Calculated properties

1. As₂CuPdSr₂ (P-6m2, No. 187), neutral As antisite on the Cu site (As_Cu), calculated in a cell of 24 atoms: DFT (r2SCAN) (remark: doubtful) density of states within about 0.4 eV of the Fermi level 0.241 states/eV per atom
2. Au3Cu (Pmmn): r2SCAN+SOC (remark: doubtful: it includes the strain energy of another functional's geometry) formation energy -0.02 eV/atom; vs experiment: Au3Cu (phase not stated): formation enthalpy = -16.1 kJ/mol (298 K)
3. AgAuMg₂ (Fm-3m, No. 225), (1 1 0) surface, 4.6 Å thin film: hybrid DFT (HSE06) (remark: doubtful) density of states within about 0.2 eV of the Fermi level 0.461 states/eV per atom
4. TaPt (Pmma): hybrid DFT (HSE06) density of states within about 0.4 eV of the Fermi level 0.389 states/eV per atom
5. Ag₃F₈Zn₂ (C2/m, No. 12), (1 1 0) surface, 11.1 Å thin film: DFT (r2SCAN) (remark: doubtful: it includes the strain energy of another functional's geometry) surface energy 0.29 J/m2
6. AlAuHfNi (P-3m1, No. 164): PBEsol+DMFT largest lasting moment of a d shell in the paramagnet 0.055 μB, largest instantaneous moment of a d shell 1.021 μB, mass enhancement of the quasiparticles 1.086
7. ordered Sn₀.₃₇₅Si₀.₁₂₅Ge₀.₅ (Cm, No. 8), neutral Sn vacancy (V_Sn) (site 1 of 6), calculated in a cell of 48 atoms: BEEF-vdW (remark: doubtful: a label or description may not fit the structure that was computed) density of states within about 0.4 eV of the Fermi level 0.156 states/eV per atom
8. NiWP2 (P63/mmc), (10-10) surface, 11.5 Å film: r2SCAN+rVV10 density of states within about 0.2 eV of the Fermi level 0.412 states/eV per atom
9. C15 Al₂La, Cd replacing Al (Cd_Al), site fraction 1/32: DFT (r2SCAN) lattice constant a 8.144 Å, mean distance from the doped site to its 6 nearest neighbours 2.907 Å, change in volume per atom 0.439 %
10. Zr4PtGa3 (Pmm2), neutral Ga vacancy (site 2 of 3), 32-atom cell, from the pure elements: DFT (PBEsol) formation energy 2.99 eV
11. CaLaSi2 (Cmcm), (001) surface, 13.1 Å film: GAM (remark: doubtful: it includes the strain energy of another functional's geometry) surface energy 0.92 J/m2
12. Mg₃Pb₅S₇Se (Cm, No. 8): M11 calculated widest gap near the Fermi level 4.863 eV, calculated gap between filled and empty levels 4.863 eV